Mo₃Ta (No. 71) was studied in DFT-LDA, where its electronic DOS in a window of about ±0.2 eV centered on the Fermi energy equals 0.478 states/eV per atom and its average Fermi velocity equals 7.510 10⁵ m/s.

Within vdW-DF-cx, AuNb₂C (No. 194) (+3% biaxial strain in the (11-20) plane) is found to have an electronic DOS in a window of about ±0.2 eV centered on the Fermi energy of 0.545 states/eV per atom.

Ti₂WS₂Te₄ (No. 156) (on the lattice of WMo2S2Te4) was studied in r2SCAN+D3(BJ), where its electronic DOS in a window of about ±0.2 eV centered on the Fermi energy equals 0.637 states/eV per atom.

Within MS-B86bl, Bi₃Ga₄Sb (No. 107) (on the lattice of In4Bi3Sb) (remark: doubtful) is found to have an electronic DOS in a window of about ±0.2 eV centered on the Fermi energy of 0.364 states/eV per atom.

NaCl-type CdTe (+1.6% uniaxial strain along [001]) was studied in DFT (PBEsol), where its electronic DOS in a window of about ±0.2 eV centered on the Fermi energy equals 0.460 states/eV per atom, its average Fermi velocity equals 5.948 10⁵ m/s, its strain energy equals 1.494 meV/atom and its uniaxial normal stress (compression negative) equals 1.167 GPa.

ReF₆ (No. 148) (at 2 GPa) was studied in DFT-LDA, where its electronic DOS in a window of about ±0.2 eV centered on the Fermi energy equals 0.940 states/eV per atom, its spin polarization near the Fermi level equals 95.44 % and its maximum atom-resolved spin moment equals 0.685 μ_B.

Sc₅SiS₄ (No. 87) was studied in HISS, where its electronic DOS in a window of about ±0.2 eV centered on the Fermi energy equals 0.336 states/eV per atom.

Within DFT (r2SCAN), Mo₂W (No. 2) (at 15 GPa) is found to have an electronic DOS in a window of about ±0.2 eV centered on the Fermi energy of 0.505 states/eV per atom.

Within hybrid DFT (HSE06), Cu₄Ni₃Ru (No. 35) (+1.12% shear strain between [010] and [100]) is found to have an electronic DOS in a window of about ±0.2 eV centered on the Fermi energy of 0.295 states/eV per atom, a spin polarization near the Fermi level of -19.83 % and a maximum atom-resolved spin moment of 1.470 μ_B.

Within DFT (r2SCAN), Cu₃Zr₄ (No. 139) is found to have an electronic DOS in a window of about ±0.2 eV centered on the Fermi energy of 0.616 states/eV per atom.

Within DFT (r2SCAN), TaNb₂TiSi₄ (No. 25) (remark: doubtful: it relaxed to a cell whose proportions differ from the given one's by over 8%) is found to have an electronic DOS in a window of about ±0.2 eV centered on the Fermi energy of 0.451 states/eV per atom.

SnZnAg₂Ba (No. 44) was studied in HISS, where its electronic DOS in a window of about ±0.2 eV centered on the Fermi energy equals 0.273 states/eV per atom.

Within LAK, Au₂Nb₃ (No. 139) (-1.5% uniaxial strain along [001]) is found to have an electronic DOS in a window of about ±0.2 eV centered on the Fermi energy of 0.624 states/eV per atom.

Within v2-sregTM, Bi₄CuAu₄ (No. 121) is found to have an electronic DOS in a window of about ±0.2 eV centered on the Fermi energy of 0.468 states/eV per atom.

Within MS2, IrTi₆S₂ (No. 189) is found to have an electronic DOS in a window of about ±0.2 eV centered on the Fermi energy of 0.549 states/eV per atom.

Within DFT (PBEsol), Sn₃Sc₂ (No. 71) is found to have an electronic DOS in a window of about ±0.2 eV centered on the Fermi energy of 0.602 states/eV per atom.

Co₂Ir₃ (No. 65) was studied in DFT (PBEsol), where its electronic DOS in a window of about ±0.2 eV centered on the Fermi energy equals 1.159 states/eV per atom, its spin polarization near the Fermi level equals -2.29 %, its arithmetic mean of the Voigt and Reuss shear moduli equals 165.0 GPa, its Young's modulus (Voigt–Reuss–Hill average) equals 420.8 GPa, its maximum atom-resolved spin moment equals 1.543 μ_B and its Poisson's ratio from the Hill-averaged bulk and shear moduli equals 0.275.

Pd₃Ta (No. 59) was studied in hybrid DFT (HSE06), where its electronic DOS in a window of about ±0.2 eV centered on the Fermi energy equals 0.378 states/eV per atom, its arithmetic mean of the Voigt and Reuss shear moduli equals 77.00 GPa, its Young's modulus (Voigt–Reuss–Hill average) equals 207.3 GPa, its Poisson's ratio from the Hill-averaged bulk and shear moduli equals 0.346, its longitudinal wave speed c_L in a polycrystal equals 4.891 km s⁻¹ and its v_t (polycrystal) equals 2.370 km s⁻¹.

Within DFT (PBEsol), In2CO (R-3m) (+1.6% biaxial strain in the (0001) plane) is found to have an electronic DOS in a window of about ±0.2 eV centered on the Fermi energy of 0.125 states/eV per atom, a strain energy of 5.564 meV/atom and an avg. in-plane stress (+ = tension) of 3.894 GPa.

Ta4Mo3 (C2/m) was studied in WC, where its electronic DOS in a window of about ±0.2 eV centered on the Fermi energy equals 0.699 states/eV per atom.

epsilon-InAu₃ was studied in SOGGA, where its electronic DOS in a window of about ±0.2 eV centered on the Fermi energy equals 0.300 states/eV per atom.

Within DFT-LDA, TaRu8 (I4/mmm) is found to have an electronic DOS in a window of about ±0.2 eV centered on the Fermi energy of 1.144 states/eV per atom.

Within DFT-LDA, GaPt₂Si (No. 11) is found to have an electronic DOS in a window of about ±0.2 eV centered on the Fermi energy of 0.230 states/eV per atom.

Cu₂MgGeTe₄ (No. 38) was studied in hybrid DFT (HSE06), where its electronic DOS in a window of about ±0.2 eV centered on the Fermi energy equals 0.172 states/eV per atom.

CuCo₄Ti₅ (No. 123) was studied in DFT (r2SCAN), where its electronic DOS in a window of about ±0.2 eV centered on the Fermi energy equals 0.680 states/eV per atom, its spin polarization near the Fermi level equals 37.92 % and its maximum atom-resolved spin moment equals 1.308 μ_B.

Within DFT (r2SCAN), KHgH3 (Pm-3m) is found to have an electronic DOS in a window of about ±0.2 eV centered on the Fermi energy of 0.112 states/eV per atom.

theta-TaN (No. 187) was studied in TPSS, where its electronic DOS in a window of about ±0.2 eV centered on the Fermi energy equals 0.033 states/eV per atom.

Within DFT (PBEsol), Ga₄InCu₂ (No. 12) (-3% biaxial strain in the (100) plane) is found to have an electronic DOS in a window of about ±0.2 eV centered on the Fermi energy of 0.335 states/eV per atom and an avg. in-plane stress (+ = tension) of -3.447 GPa.

W₂NbTa (No. 225) was studied in HSEsol, where its electronic DOS in a window of about ±0.2 eV centered on the Fermi energy equals 0.625 states/eV per atom and its average Fermi velocity equals 7.895 10⁵ m/s.

Within DFT (PBEsol), Nb3W (Immm) is found to have an electronic DOS in a window of about ±0.2 eV centered on the Fermi energy of 1.030 states/eV per atom and an average Fermi velocity of 5.018 10⁵ m/s.

Within DFT-LDA, Hf4GaGeB2 (P-6m2) (on the lattice of Hf4GaGeC2) is found to have an electronic DOS in a window of about ±0.2 eV centered on the Fermi energy of 0.583 states/eV per atom.

PtCo₆Rh (No. 187) was studied in DFT (r2SCAN), where its electronic DOS in a window of about ±0.2 eV centered on the Fermi energy equals 0.739 states/eV per atom, its spin polarization near the Fermi level equals -60.15 %, its arithmetic mean of the Voigt and Reuss shear moduli equals 85.57 GPa, its Young's modulus (Voigt–Reuss–Hill average) equals 228.3 GPa, its C11 equals 334.0 GPa and its C12 equals 193.9 GPa.